formula; case; functional; remark; result
methylated amorphous SiO2 (a model of SiOCH), with 2.8 Si-CH3 and 1.4 OH per nm²; TiCl4 adsorbed, 1.45 nm² cell, gas at 10 Pa; transition-state theory on rev-vdW-DF2//r²SCAN+rVV10; "not checked against measurements; one patch of a glass that a learned potential made; the slab may have a lower form"; log10 θ_eq of the intact molecule at 250 °C, neglecting reactions -9.5
bare a-Al2O3; "MoO2Cl2 adsorbed on a full inhibitor layer of (dimethylamino)trimethylsilane (bound by SiMe3(NMe2) → SiC4H12N* + CH3*; 0.9 per nm²), 1.11 nm² cell, gas at 10 Pa"; transition-state theory on optB88-vdW//r²SCAN+rVV10; "not checked against measurements; one patch of a glass that a learned potential made; with estimated vibrations"; log10 θ_eq of the intact molecule at 400 °C, neglecting reactions -2.0
pristine Cu(111); "NH3 adsorbed on a full inhibitor layer of aniline (bound by aniline → C6H6N* + ½ H2; 5.4 per nm²), 1.48 nm² cell, gas at 10 Pa"; transition-state theory on optB88-vdW//r²SCAN+rVV10; "r2SCAN+rVV10 missed its lab check on layers' densities and losses; the reference surface relaxed to a lower form"; log10 θ_eq of the intact molecule at 250 °C, neglecting reactions -12.8
pristine Ru(0001); "tetrakis(ethylmethylamido)hafnium adsorbed on a full inhibitor layer of 3-hexyne (bound by hexyne → C6H9* + ½ H2; 3.2 per nm²), 1.57 nm² cell, gas at 10 Pa"; transition-state theory on optB88-vdW//r²SCAN+rVV10; "not checked against measurements; with estimated vibrations"; log10 θ_eq of the intact molecule at 250 °C, neglecting reactions -7.2
a-HfO2 (6.7 OH/nm²); (cyclopentadienyl)trimethoxohafnium adsorbed, 1.19 nm² cell, gas at 10 Pa; transition-state theory on optB88-vdW//r²SCAN+rVV10; "not checked against measurements; one patch of a glass that a learned potential made"; log10 θ_eq of the intact molecule at 250 °C, neglecting reactions 0.0
pristine (100) surface of TiN; "Mo(C6H6)2 adsorbed on a full inhibitor layer of acetylacetone (enol) (bound by Hacac → C5H7O2* + ½ H2; 3.4 per nm²), less one molecule per cell,, 1.78 nm² cell, gas at 10 Pa"; transition-state theory on optB88-vdW//r²SCAN+rVV10; "not checked against measurements; a structure isn't fully relaxed; its electronic state is in doubt; with estimated vibrations"; log10 θ_eq of the intact molecule at 250 °C, neglecting reactions -7.1
amorphous Si3N4 with 4.3 NH2 and 4.3 NH per 100 Å² of surface; "tetrakis(dimethylamido)hafnium adsorbed on a full inhibitor layer of butanoic acid (bound by nPrCOOH + NH2* → C4H7O2* + NH3; 4.3 per nm²), 1.16 nm² cell, gas at 10 Pa"; transition-state theory on optB88-vdW//r²SCAN+rVV10; "not checked against measurements; one patch of a glass that a learned potential made; the slab has a lower form; with estimated vibrations"; log10 θ_eq of the intact molecule at 250 °C, neglecting reactions -6.2
bare W(110); "MoCl5 adsorbed on a full inhibitor layer of 1,3-dimethylimidazol-2-ylidene (bound by IMe → C5H7N2* + ½ H2; 3.4 per nm²), 1.48 nm² cell, gas at 10 Pa"; transition-state theory on rev-vdW-DF2//r²SCAN+rVV10; "not checked against measurements; with estimated vibrations"; log10 θ_eq of the intact molecule at 400 °C, neglecting reactions 0.0